Crystal	Case	Functional	Remark	Result
non-crystalline TiO<sub>2</sub> with 4.1 surface OH groups per square nanometer	reaction O-H* + Hf(NMe2)4 → O-Hf(NMe2)3* + HNMe2 (Hf(NMe2)4 = tetrakis(dimethylamido)hafnium) at a full inhibitor layer of bis(dimethylamino)dimethylsilane (bound by SiMe2(NMe2)2 + H* → SiC4H12N* + C2H7N; 2.0 per nm²), less one molecule per cell,, lateral cell area: 1.46 nm²	optB88-vdW//r²SCAN+rVV10	not checked against measurements; one patch of a glass that a learned potential made	ΔE, separated reactants → adsorbed products -2.27 eV; ΔE<sub>rxn</sub> (separated reactants → separated products) -1.59 eV
decomposition of surface-bound POF<sub>3</sub> to surface-bound PF<sub>3</sub> and oxygen adatom on Rh(111)	-	RPBE//rev-vdW-DF2	not checked against measurements	reaction energy with each species adsorbed separately -0.86 eV
reaction Ru(PhEt)* → Ru(cyclo[C(CHCH3)CHCHCHCHCH])* + H* on Ru(0001)	PhEt: ethylbenzene	RPBE//rev-vdW-DF2	this method puts whole depositions too far uphill	reaction energy with each species adsorbed separately 0.45 eV
the reaction SiClI* → SiCl* + I* on Si-terminated hexagonal MoSi2(10-11)	-	optB88-vdW//rev-vdW-DF2	not checked against measurements; the surface itself rearranges	reaction energy with each species adsorbed separately -0.46 eV